Computed values

| Compound | System | Theory | Remark | Nuclear quadrupole coupling constant C_Q of ¹⁷O [MHz] | EFG asymmetry parameter η |
|---|---|---|---|---|---|
| a-InGaZnO₄ at a low density of 4.75 g/cm³ | O atom (bonded to 1 In and 3 Zn; 3.31 Å from the defect) at an O vacancy (charge 0; the missing O was bonded to 3 In; nearest metals In at 1.7 Å, In at 1.9 Å, In at 2.0 Å, Zn at 3.1 Å and Zn at 3.4 Å) | r2SCAN | such values missed their lab check; a learned potential made the glass | 2.75 | 0.44 |